DFT results

| Crystal | Case | Functional | Remark | d_min(C–F) [Å] | Longest C–F bond length [Å] | d(C–C) [Å] | Height relative to the topmost heavy atom of the surface before adsorption [Å] |
|---|---|---|---|---|---|---|---|
| clean α-Al₂O₃(0001) slab | C atom (bonded to 3 F and C; one of 2 alike) of intact adsorbed hexafluoroacetylacetone (enol), coverage 0.73 per nm² | r2SCAN+rVV10 | at best metastable, as a reacted form is lower; a bond of the surface opens | 1.30 | 1.47 | 1.56 | 2.5 |